First-principles data

Cu GB diffusion in fcc Ir (along the Σ3(112)[11̄0] STGB) by RPBE (remark: the same calculation in r2SCAN missed its lab check) => migration barrier of the pair of substitutional Cu and a vacancy on Ir sites (along [1-10]) 1.47 eV, migration barrier of the pair of substitutional Cu and a vacancy on Ir sites (along [11-1]) 1.52 eV, migration barrier of the Cu interstitial or interstitialcy (along [1-10]) 1.12 eV